AsFI2 (space group Cm, no. 8) / DFT-LDA (remark: doubtful) / mean atomic volume: 28.5 Å3/atom
MoPt4 (space group I4/m, no. 87), +1.2% (001) biaxial strain / r2SCAN meta-GGA / density of states N(E) averaged over approximately EF ± 0.2 eV: 0.880 states/eV per atom / total energy per atom referenced to zero strain: 4.826 meV/atom / mean in-plane stress σ∥ (positive = tensile): 4.160 GPa
Cu5Al4 (space group I4/mmm), -2% uniaxial strain along [100] / r2SCAN meta-GGA / mean atomic volume: 12.8 Å3/atom
LuInCr2O8 (space group P-3m1, no. 164) / MS-PBEl / mean atomic volume: 18.0 Å3/atom